Calculated properties

Crystal & Space group & System & Functional & Remark & ¹⁷O principal hyperfine coupling constant (smallest in magnitude) [MHz] & Intermediate-magnitude principal value of the ¹⁷O hyperfine tensor [MHz] & Oxygen-17 hyperfine interaction tensor eigenvalue farthest from zero [MHz] & Core-polarisation term of the isotropic ¹⁷O HFCC [MHz] \\
\hline
β-Ga2O3 & C2/m & N on O's site next to Sn on Ga's site, charge +1, spin 1/2, on the Ga site with 6 O at a mean 2.00 Å and the O site with 3 Ga at a mean 1.87 Å, about Cs symmetry, nucleus: O with 3 Ga at 1.84 to 1.97 Å, 2.91 Å from the atom with the most spin & HSE06 & - & -1.22 & -1.25 & -17.2 & 4.29 \\
ZrSiO$_4$ & I4$_1$/amd, tetragonal & N-Y pair (N$_\text{O}$–Y$_\text{Zr}$), charge 0, spin 1, about Cs symmetry, nucleus: O with 1 Si at 1.63 Å and 2 Zr at 2.15 to 2.30 Å, 2.6 Å from the atom with the most spin, mean of 2 alike & HSE06 & - & -2.58 & -2.72 & -19.7 & 4.47 \\
rutile GeO$_2$ & - & substitutional Fe impurity at the Ge site, charge -1, spin 5/2, about D2h symmetry, nucleus: O with 3 Ge at 1.87 to 1.90 Å, 4.44 Å from the atom with the most spin, mean of 8 alike & HSE06 & - & -0.13 & -0.15 & -0.85 & 0.09 \\
alpha-Al$_2$O$_3$ & - & Hf-H pair (Hf$_\text{Al}$–H$_\text{i}$), charge +1, spin 1/2, about C1 symmetry, nucleus: O with 4 Al at 1.88 to 2.00 Å and 1 H at 2.03 Å, 2.03 Å from the atom with the most spin, mean of 2 alike & HSE06 & this charge is never the stable one & -15.2 & -15.2 & -41.7 & 6.73 \\
periclase (MgO) & - & Ga-vacancy pair (Ga$_\text{Mg}$–V$_\text{Mg}$), charge 0, spin 1/2, about Cs symmetry, nucleus: O with 6 Mg at 2.08 to 2.14 Å, 2.94 Å from the atom with the most spin, mean of 2 alike & HSE06 & HSE06, which gave the structure, may spread the hole too far & 2.73 & 2.76 & -11.9 & 3.90 \\
monoclinic HfO$_2$ & - & F-Nb pair (F$_\text{O}$–Nb$_\text{Hf}$), charge +1, spin 1/2, on the O site with 3 Hf at a mean 2.08 Å, about C1 symmetry, nucleus: O with 1 Nb at 2.08 Å and 3 Hf at 2.17 to 2.28 Å, 2.08 Å from the atom with the most spin & HSE06 & - & -5.97 & 5.99 & 6.80 & 1.65 \\
cassiterite (SnO$_2$) & - & In-Nb pair (In$_\text{Sn}$–Nb$_\text{Sn}$), charge +1, spin 1/2, about Cs symmetry, nucleus: O with 2 Sn at 2.16 to 2.18 Å and 1 In at 2.28 Å, with the most spin & HSE06 & - & 78.6 & 79.8 & -314 & 113 \\
cubic Y$_2$O$_3$ & Ia-3, cubic & N-vacancy pair (N$_\text{O}$–V$_\text{O}$), charge +2, spin 1/2, about C1 symmetry, nucleus: O with 4 Y at 2.22 to 2.42 Å, 4.16 Å from the atom with the most spin & HSE06 & - & -1.27 & -1.34 & -8.21 & 1.90 \\
HfZrO4 & Pc & Al on Zr's site next to N on O's site, polar orthorhombic phase, Hf and Zr in alternate (001) planes, charge -1, spin 1/2, on the O site with 1 Hf and 2 Zr at a mean 2.11 Å, about C1 symmetry, nucleus: O with 2 Hf at 2.05 to 2.12 Å and 1 Zr at 2.16 Å, 2.88 Å from the atom with the most spin & HSE06 & - & -4.25 & -4.34 & -14.2 & 2.48 \\
wurtzite ZnO & - & substitutional Pd impurity at the Zn site, charge +2, spin 1, about C3v symmetry, nucleus: O with 4 Zn at 1.94 to 1.98 Å, 4.97 Å from the atom with the most spin, mean of 6 alike & HSE06 & - & -0.17 & -0.21 & -3.65 & 0.92 \\
hafnon (HfSiO$_4$) & - & Ti-Y pair (Ti$_\text{Hf}$–Y$_\text{Hf}$), charge 0, spin 1/2, about C1 symmetry, nucleus: O with 1 Si at 1.67 Å, 1 Ti at 2.18 Å and 1 Y at 2.33 Å, with the most spin & HSE06 & - & 12.5 & 16.2 & -234 & 70.3 \\
monoclinic ZrO$_2$ & P2$_1$/c, monoclinic & substitutional Pd impurity at the Zr site, charge +2, spin 1, about C1 symmetry, nucleus: O with 1 Pd at 1.99 Å and 2 Zr at 2.33 to 2.45 Å, with the most spin & HSE06 & a lower, rearranged state exists & 28.9 & 32.7 & -155 & 58.0 \\
h-BN & P6$_3$/mmc, hexagonal & O-H pair (O$_\text{N}$–H$_\text{i}$), at the measured lattice, charge +1, spin 1/2, about Cs symmetry, nucleus: O with 3 B at 1.47 to 1.55 Å, part of the defect, 2.21 Å from the atom with the most spin & HSE06 & - & -23.4 & -23.7 & -44.2 & 5.09 \\
indium gallium zinc oxide (InGaZnO$_4$) & P2/m, monoclinic & W-Zn pair (W$_\text{In}$–Zn$_\text{Ga}$), Ga and Zn ordered in rows, charge 0, spin 1, on the In site with 6 O at a mean 2.19 Å, about Cs symmetry, nucleus: O with 1 W at 2.03 Å, 1 Zn at 2.05 Å and 2 In at 2.19 to 2.24 Å, 2.03 Å from the atom with the most spin, mean of 2 alike & HSE06 & sensitive to the k-mesh & 1.20 & 2.07 & -6.30 & 0.38 \\
hexagonal La$_2$O$_3$ & - & Al-Ge pair (Al$_\text{La}$–Ge$_\text{La}$), charge 0, spin 1/2, about C1 symmetry, nucleus: O with 1 Ge at 1.80 Å and 3 La at 2.55 to 2.71 Å, 1.8 Å from the atom with the most spin, mean of 2 alike & HSE06 & this charge is never the stable one & -24.5 & -24.6 & -76.1 & 13.7 \\
low quartz (SiO$_2$) & - & As-Zr pair (As$_\text{Si}$–Zr$_\text{Si}$), charge 0, spin 1/2, about C1 symmetry, nucleus: O with 1 Si at 1.63 Å, 1 As at 1.86 Å and 1 Zr at 2.84 Å, 1.86 Å from the atom with the most spin & HSE06 & this charge is never the stable one & -85.6 & -85.9 & -202 & 30.9 \\
tetragonal TiSrO$_3$ & I4/mcm, tetragonal & substitutional Ag impurity at the Ti site, charge -1, spin 1, about C1 symmetry, nucleus: O with 2 Ti at 1.93 to 1.98 Å and 2 Sr at 2.61 to 2.67 Å, 5.85 Å from the atom with the most spin, mean of 2 alike & HSE06 & some of the distortion may be the host's own & -1.78 & -1.82 & -4.65 & 0.72 \\
bixbyite In$_2$O$_3$ & Ia-3, cubic & Al-Mg pair (Al$_\text{In}$–Mg$_\text{In}$), charge 0, spin 1/2, on the In site with 6 O at a mean 2.18 Å and the In site with 6 O at a mean 2.19 Å, about C1 symmetry, nucleus: O with 1 Al at 1.97 Å and 2 In at 2.26 to 2.35 Å, with the most spin & HSE06 & a lower, rearranged state exists & 69.8 & 71.2 & -280 & 101 \\
rutile TiO$_2$ & - & substitutional Ni impurity at the Ti site, charge +1, spin 1/2, about C1 symmetry, nucleus: O with 1 Ni at 1.88 Å and 2 Ti at 1.90 to 2.10 Å, 2.6 Å from the atom with the most spin & HSE06 & this charge is never the stable one; the ground state is unsure & 0.26 & -0.70 & -17.6 & 4.31 \\